Calculations on the initial uptake of MoO2Cl2 after the inhibitor 3-hexyne (100 Pa; a layer with a one-molecule gap in each cell wherever it stays) on clean (110) surface of molybdenum in comparison with amorphous Ta2O5 bearing 4.7 OH per square nanometer (precursor at 10 Pa) with transition-state theory on rev-vdW-DF2//r2SCAN+rVV10 (no better than guessing on published processes) (remark: this method missed its lab check on sticking probabilities; first steps on ideal surfaces, not a film's selectivity; one patch of a glass that a learned potential made; the slab has a lower form; this approach missed its lab check on selectivity; uptake on Mo(110) may be too high; uptake on Ta2O5 may be too high) yield a log10 of the uptake rate on Mo(110) over that on Ta2O5 (250 °C) of 0.0, a log10 of the uptake rate on Mo(110) over that on Ta2O5 (400 °C) of 0.0 and a log10 of the uptake rate on Mo(110) over that on Ta2O5 (550 °C) of 0.3.